DFT results

Crystal  Symmetry  Case  Method  net magnetic moment μ [Bohr magnetons per atom]  lab value
CoNi₃  Cmmm, no. 65  under biaxial strain of +2% in the (001) plane  DFT-PBEsol  0.92  unstrained Co0.25Ni0.75 (alloy, fcc, Fm-3m): saturation moment per atom 0.876 μB (298 K)